Q: What does PBEsol give for Ca3ZnAl3Sn2 (P31m, No. 157)?
A: The lattice constant a is 7.257 Å and the lattice constant c is 4.469 Å.

Q: What does r2SCAN give for the Bi2SO6 (001) surface (C2/c, No. 15) (11.7-Å-thick slab)?
A: The electron affinity is 2.29 eV.

Q: What does r²SCAN+SOC give for a neutral vacancy on the Ti sublattice (V_Ti) (site 5 of 5) in Ti4Ir3 (P-1, No. 2) (cell size N_atoms = 28)?
A: The density of states within about 0.4 eV of the Fermi level is 0.794 states/eV per atom.

Task: estimate the EV93 result for neutral antisite Ge on the Ni sublattice (Ge_Ni) in NiIn2GeO6 (R3, No. 146) (cell size N_atoms = 40).
Answer: net spin moment of the cell 6 μB and largest spin moment on one atom 1.607 μB

Q: What does PBEsol give for a neutral Ge-on-Cu antisite (4-fold site) in La2Cu3PtGe4 (P-4m2) (30-atom cell, from the pure elements)?
A: The formation energy is 0.14 eV.

Task: estimate the mBEEF result for a neutral vacancy on the Te sublattice (V_Te) in a sheet of AlGeTe3 (cell size N_atoms = 40).
Answer: electron affinity 4.23 eV

Task: estimate the HSE06 result for a neutral vacancy on the B sublattice (V_B) in Ba2SrB2O6 (C2/m, No. 12) (cell size N_atoms = 33) (remark: doubtful).
Answer: computed widest gap near the Fermi level 2.324 eV

Q: What does PBEsol give for a (010)-cut slab of Ca2Ga3Al (approximately 9 Å thick, indexed in the ordered unit cell, with Zn on the outermost Al sites)?
A: The mean distance to the nearest neighbour is 2.777 Å, the height between the outermost atoms is 7.008 Å and the distance from a replaced site to the nearest atom of the rest of the film is 2.600 Å.

Task: estimate the LDA result for a neutral vacancy on the Sb sublattice (V_Sb) (site 5 of 7) in In2Al6AsSb7 (P3m1, No. 156) (cell size N_atoms = 48) (remark: doubtful).
Answer: net spin moment of the cell 0.294 μB and largest spin moment on one atom 0.070 μB

Q: What does HSE03 give for the ThFe2Ge2 (101) surface (I4/mmm, No. 139) (3.8-Å-thick slab) (remark: doubtful: it includes the strain energy of another functional's geometry)?
A: The surface energy is 0.70 J/m2.

Task: estimate the vdW-DF2 result for a two-dimensional crystal of NbS2 (R3m, No. 160) (thickness 1 layer).
Answer: density of states within about 0.2 eV of the Fermi level 0.777 states/eV per atom

Task: estimate the TPSS result for a two-dimensional crystal of In2AlGaS3Se (remark: doubtful: it includes the strain energy of another functional's geometry).
Answer: energy of mixing from In2Ga2S3Se and In2Al2S3Se as such sheets 0.822 meV/atom

Q: What does PBEsol give for the HfTa2Ge2 (100) surface (P4/mbm, No. 127) (13.9-Å-thick slab)?
A: The work function is 4.45 eV.

Q: What does PET-MAD-S 1.6+D3(BJ) (machine-learned potential) give for CuAlTeS (P-4, No. 81)?
A: The shear modulus (Hill average) is 28.61 GPa, the Young's modulus (Hill average) is 75.20 GPa, the elastic constant C11 is 90.44 GPa, the elastic constant C12 is 56.48 GPa, the elastic constant C13 is 55.93 GPa and the elastic constant C33 is 90.26 GPa.

Q: What does r2SCAN give for W6Mo (Fmmm, No. 69)?
A: The formation energy is 0.00 eV/atom.

Q: What does r²SCAN+rVV10 give for HgCoC4N4Se4 (I-4, No. 82) (remark: doubtful: it relaxed to a cell whose proportions differ from the given one's by over 8%)?
A: The largest spin moment on one atom is 2.472 μB.

Task: estimate the HSE06 result for the Rb2In2As2O (010) surface (C2/m, No. 12) (10.7-Å-thick slab).
Answer: electron affinity 2.93 eV

Q: What does r2SCAN give for Sn7SiGe8 (Cm, No. 8)?
A: The density of states within about 0.4 eV of the Fermi level is 0.108 states/eV per atom.

Task: estimate the HSE03 result for the Y3Cu2Zn4 (110) surface (C2/m, No. 12) (7.9-Å-thick slab) (remark: doubtful: it includes the strain energy of another functional's geometry).
Answer: surface energy 1.19 J/m2

Q: What does HSE06 give for LuGaC (P2_1/m, No. 11)?
A: The volume is 15.2 Å³/atom.

Q: What does PBEsol give for Al8AsP3Sb4 (R-3m, No. 166)?
A: The formation energy is -0.15 eV/atom.

Task: estimate the PBEsol result for La3Rh2CuIn3 (P-62m, No. 189).
Answer: volume 22.3 Å³/atom

Task: estimate the PBEsol result for IrRh3P8 (P1, No. 1).
Answer: onset of strong absorption (10 per μm) 1.389 eV, reflectance at 589 nm 47.10 %, refractive index at 589 nm 4.995, extinction coefficient at 589 nm 1.352, refractive index at 193 nm 1.779 and extinction coefficient at 193 nm 2.361

Task: estimate the optB88-vdW result for an Ir dopant on a Ca site (Ir_Ca) in ilmenite-type CaSnO3 (1/8 substitution) (remark: doubtful: it includes the strain energy of another functional's geometry).
Answer: substitution energy 8.71 eV

Task: estimate the r²SCAN+rVV10 result for Ta3NbSn8 (P422, No. 89).
Answer: formation energy -0.03 eV/atom

Task: estimate the HSE06 result for N substituting for O in LuGaB2O6 (R-3) (16.7% N).
Answer: computed widest gap near the Fermi level 2.814 eV, computed gap between filled and empty levels 2.814 eV, net spin moment of the cell 1 μB and largest spin moment on one atom 0.507 μB

Task: estimate the optB86b-vdW result for the Ca2Rh (111) surface (Fm-3m, No. 225) (15.7-Å-thick slab).
Answer: computed band gap 0.00 eV

Task: estimate the r²SCAN+D4 result for the CaMg3 (0001) surface (P6_3/mmc, No. 194) (10.6-Å-thick slab) (remark: doubtful: it includes the strain energy of another functional's geometry).
Answer: surface energy 0.66 J/m2

Task: estimate the r2SCAN result for Cd substituting for Pd (site 1 of 3) in Sr2Pd4InAs3 (C222) (1 in 12).
Answer: density of states within about 0.4 eV of the Fermi level 0.470 states/eV per atom

Task: estimate the r2SCAN result for neutral B at an interstitial site (B_i) in LaAg5 (F-43m, No. 216) (cell size N_atoms = 24).
Answer: density of states within about 0.4 eV of the Fermi level 0.453 states/eV per atom

Q: What does PBEsol give for a neutral Pd vacancy (site 3 of 3) in Pd2Au3Cu (C2/m) (36-atom cell, from the pure elements)?
A: The formation energy is 1.09 eV.

Experiment gives undoped CrSi2 (P6222) a band gap of 0.3 eV (approximate value).
Task: estimate the HSE06 result for a W dopant on a Cr site (W_Cr) in C40 CrSi2 (1/9 substitution).
Answer: computed widest gap near the Fermi level 1.265 eV and computed gap between filled and empty levels 1.265 eV